WHf3Se2Te6 (P3m1, No. 156) / LDA (remark: doubtful: it includes the strain energy of another functional's geometry) / formation energy per atom: -0.57 eV atom⁻¹
PdCo2 (P-3m1) / PBEsol / formation energy per atom: 0.09 eV atom⁻¹
NbWS2Se2 (P3m1, No. 156) / PBE (remark: doubtful: it includes the strain energy of another functional's geometry) / formation energy per atom: -0.78 eV atom⁻¹
PdNi3Ge2Si2 (Pm, No. 6) / MACE-MPA-0 (machine-learned potential) / formation energy per atom: -0.41 eV atom⁻¹
HfZrC2 (Fd-3m) / r2SCAN (remark: doubtful: it includes the strain energy of another functional's geometry) / formation energy per atom: -1.12 eV atom⁻¹
ordered Al0.25In0.75N (P-43m, No. 215) / SevenNet-l3i5 (machine-learned potential) / formation energy per atom: -0.28 eV atom⁻¹
Co4BC (I422, No. 97) / PBEsol / formation energy per atom: 0.05 eV atom⁻¹
rocksalt LaN (Fm-3m, No. 225) / PBEsol / formation energy per atom: -1.37 eV atom⁻¹ [measured: formation enthalpy -299.2 kJ/mol (cubic, 298 K)]
ZrSn3Te8 (zirconium tin telluride) (R-3m, No. 166) / PET-OMAD-S (machine-learned potential) / formation energy per atom: -0.26 eV atom⁻¹
ordered Si0.5Sn0.5 (P63mc, No. 186) / LDA / formation energy per atom: 0.15 eV atom⁻¹
ordered Hf0.5Zr0.5GeO4 (I-4, No. 82) / PBE (remark: doubtful: it includes the strain energy of another functional's geometry) / formation energy per atom: -2.52 eV atom⁻¹
In-Ga-Bi compound InGa2Bi3 (P3m1, No. 156) / PET-OMAD-S (machine-learned potential) / formation energy per atom: 0.07 eV atom⁻¹